DFT results

compound & system & method & remark & first-neighbour distance of the W atom [Å] \\
\hline
an extra W atom in amorphous LaAlO3 & charge +4, mean over cells' lowest sites & r²SCAN & this method missed its lab check; a learned potential made the glass & 1.86 \\
W-atom interstitial in amorphous SiCN:H film material with hydrogen concentration of 39 at.% & q = 0, average of the lowest-energy sites of the cells & r²SCAN & this method missed its lab check; the glass is a bond-switching model & 1.70 \\